DFT results

rhombohedral HfMn2 (R-3m) | r²SCAN | imaginary dielectric function ε2 (interband only) at 0.5 eV: 50 | imaginary dielectric function ε2 (interband only) at 0.75 eV: 40 | imaginary dielectric function ε2 (interband only) at 1 eV: 34 | imaginary dielectric function ε2 (interband only) at 1.25 eV: 31 | imaginary dielectric function ε2 (interband only) at 1.5 eV: 28 | imaginary dielectric function ε2 (interband only) at 2 eV: 24
cubic CuAgAuGa (F-43m) | r²SCAN | shortest Ag–Ga bond length: 2.71 Å | shortest Cu–Au bond length: 2.71 Å
tetragonal BaZnF4 (I4_1/a) | r²SCAN | formation enthalpy: -3.4 eV per atom
monoclinic Rb2MoI2Br4 (C2/m) | r²SCAN+U+rVV10 | volume per atom: 35 Å^3/atom
monoclinic PdGaAl2 (P2_1/m) | r²SCAN | shortest Pd–Al bond length: 2.58 Å | shortest Pd–Ga bond length: 2.61 Å
orthorhombic PtCu6Au5 (Immm) | r²SCAN | Fermi-level density of states: 0.24 per eV per atom
triclinic C24H16F4I2N2 (P-1) | r²SCAN+rVV10 | bulk modulus: 16 GPa
orthorhombic Y3In2Al (Cmmm) | r²SCAN | Vzz at the In nucleus: -0.38 ×10²¹ V/m² | electric field gradient asymmetry η at the indium nucleus: 0.44 | magnitude of CQ(In): 7.16 MHz | highest ν_NQR(In): 1.17 MHz | Vzz at the Al nucleus: -0.32 ×10²¹ V/m² | electric field gradient asymmetry η at the aluminum nucleus: 0.27